Ti8Nb (I4/mmm), (110) surface, 12.3 Å film by DFT (PBEsol) => density of states within about 0.2 eV of the Fermi level 1.911 states/eV per atom
Ti2ZnAl(110) slab (P4/mmm), d_slab = 9.9 Å by DFT (PBEsol) => density of states within about 0.2 eV of the Fermi level 1.233 states/eV per atom